Simulation summary

* Au4GeSb3 (space group Pm-3m), neutral Ge-on-Au antisite (next to 6 Sb), 32-atom cell, from the pure elements: LAK (remark: doubtful: it includes the strain energy of another functional's geometry) formation energy 0.42 eV
* Ta$_3$W$_3$Mo$_2$ (space group Amm2, No. 38), neutral Mo on the Ta site (next to 2 Mo, 2 Ta and 4 W), 32-atom cell: DFT-PBEsol density of states within about 0.4 eV of the Fermi level 0.511 states/eV per atom
* Mn$_4$AlSnC$_2$ (space group P$\bar{6}$m2, No. 187): DFT-HSE06 (remark: not the ground state) density of states within about 0.4 eV of the Fermi level 0.331 states/eV per atom, spin polarisation near the Fermi level 14.89 %, largest spin moment on one atom 3.264 μB
* BaTeS$_3$ (space group Pnma, No. 62): WC (remark: doubtful: it includes the strain energy of another functional's geometry) formation energy -0.97 eV per atom